Calculated properties

We ran HSE06 on a sheet of BiAsSe3 (R3m) (2 layers) and found that its ionization energy is 5.9 eV. We ran r2SCAN+SOC on ScAg8Zn2 (C2/m) and found that its density of states within about 0.4 eV of the Fermi level is 0.290 states/eV per atom. We ran r2SCAN on the (0001) facet of Ti3AsSe3 (P63/m) (d_slab = 3.5 Å) and found that its mean distance to the nearest neighbour is 2.444 Å, its distance between the film's outermost nuclei is 4.299 Å and its shortest distance between two atoms is 2.440 Å. We ran PBEsol on a Pt atom occupying a Pd lattice site (PtPd) in TaPdCu4 (F-43m) (substituted fraction x = 1/4) and found that its density of states within about 0.4 eV of the Fermi level is 0.456 states/eV per atom. When the (110) surface of Ti4RhAg (P4/mmm) (8.5 Å film) is calculated with PBEsol, the work function is 4.1 eV. We ran PBEsol on a neutral Br-on-I antisite in Ag4Br3I (I-42m) (32-atom cell, from the pure elements) and found that its defect formation energy is 0.0 eV. We ran HSEsol on the (100) facet of Cs2NiH4 (I4/mmm) (d_slab = 15.2 Å) and found that its electron affinity is 1.6 eV. We ran r2SCAN+D3(BJ)-ATM on titanium monosulphide (TiS) (I41md) and found that its calculated band gap is 0.0 eV.